Calculated properties

r2SCAN run on tetragonal LaVO4 (I41/amd), (100) surface finished: ionisation energy = 7.24 eV